Computed values

Q: What does Meep, on r2SCAN+rVV10 give for In2 Ni1 Rh1 (space group P4/mmm)?
A: The contrast of the mask's dense lines is 93.3 % and the mask's difference in best focus between two pitches is 6.5 nm.

Q: What does Meep, on r2SCAN+rVV10 give for S6 Sn5 (space group C2/m)?
A: The contrast of the mask's dense lines is 93.4 % and the mask's difference in best focus between two pitches is 11.3 nm.

Task: estimate the Meep, on r2SCAN+rVV10 result for HgTaSe2 (space group P-6m2).
Answer: contrast of the mask's dense lines 95.1 % and mask's difference in best focus between two pitches 6.1 nm

Task: estimate the Meep, on r2SCAN result for Lu3HfPt4Sn4 (space group P-62m).
Answer: contrast of the mask's dense lines 94.6 % and mask's difference in best focus between two pitches 7.0 nm

Q: What does Meep, on r2SCAN give for Lu2Ir5InB2 (space group P4/mbm)?
A: The contrast of the mask's dense lines is 97.3 % and the mask's difference in best focus between two pitches is 5.7 nm.

Q: What does Meep, on r2SCAN give for CuAl2-type Ta2Ni?
A: The contrast of the mask's dense lines is 93.1 % and the mask's difference in best focus between two pitches is 8.1 nm.

Task: estimate the Meep, on r2SCAN result for Os1 Re2 Ru1 (space group P-6m2).
Answer: contrast of the mask's dense lines 90.3 % and mask's difference in best focus between two pitches 12.3 nm

Q: What does Meep, on r2SCAN+rVV10 give for Nb1 S2 Sn1 (space group P63/mmc)?
A: The contrast of the mask's dense lines is 93.9 % and the mask's difference in best focus between two pitches is 7.8 nm.

Task: estimate the Meep, on r2SCAN+rVV10 result for Ag1 B3 Re2 (space group P-3m1).
Answer: contrast of the mask's dense lines 95.9 % and mask's difference in best focus between two pitches 6.0 nm

Task: estimate the Meep, on r2SCAN result for Al4 Co3 Pt1 (space group P4/mmm).
Answer: contrast of the mask's dense lines 97.6 % and mask's difference in best focus between two pitches 5.6 nm

Task: estimate the Meep, on r2SCAN+rVV10 result for Bi2 Lu1 Mg1 Pt2 (space group P-4m2).
Answer: contrast of the mask's dense lines 94.4 % and mask's difference in best focus between two pitches 7.0 nm

Q: What does Meep, on r2SCAN give for Co2 Ga1 La1 (space group Pmma)?
A: The contrast of the mask's dense lines is 93.4 % and the mask's difference in best focus between two pitches is 11.7 nm.

Q: What does Meep, on r2SCAN give for Hf2 Pt1 Rh1 (space group Cmcm)?
A: The contrast of the mask's dense lines is 92.9 % and the mask's difference in best focus between two pitches is 7.3 nm.

Task: estimate the Meep, on r2SCAN result for Al3 Co2 Pt1 (space group P-3m1).
Answer: contrast of the mask's dense lines 97.6 % and mask's difference in best focus between two pitches 5.9 nm

Task: estimate the Meep, on r2SCAN+rVV10 result for Ga1 Ge3 Os4 (space group R3).
Answer: contrast of the mask's dense lines 97.5 % and mask's difference in best focus between two pitches 5.9 nm

Task: estimate the Meep, on r2SCAN result for beta-MnB.
Answer: contrast of the mask's dense lines 96.2 % and mask's difference in best focus between two pitches 6.2 nm